compound, system, method, remark, initial-state oxygen 1s core-electron binding energy minus its mean value in the film without defects [eV], "initial-state contribution to the O 1s binding energy shift, referenced to the same atom with no defect present [eV]"
non-crystalline In–Ga–Zn oxide with [In]:[Ga]:[Zn] = 2:3:1, "O atom (bonded to 1 In, 1 Ga and 1 Zn; 2.78 Å from the defect) at an O vacancy with one H 2.0 Å away (charge -1; as H on metal; the missing O was bonded to 1 In and 2 Ga; the metals nearest to the vacant site are In at 1.5 Å, Ga at 2.0 Å, Ga at 2.6 Å, Zn at 3.3 Å and Ga at 3.4 Å)", DFT (r2SCAN), "not checked against measurements; a learned potential made the glass; it may ionize in a larger cell; metals trap two of the electrons, and in HSE06 such forms are almost never as stable as charge +1; without the cell's charged background, about 0.2 eV higher per unit of positive charge; with the core hole its sign may differ", -0.36, -0.09